r²SCAN gives La2Y2PTeSe2 (Pm) (1 + 1 superlattice) an average bond length from La to its 6 closest atoms of 3.090 Å and an average bond length from Y to its 6 closest atoms of 2.946 Å.

r²SCAN predicts that La4PTeSe2 (P2/m) has an average bond length from La to its 6 closest atoms of 3.102 Å.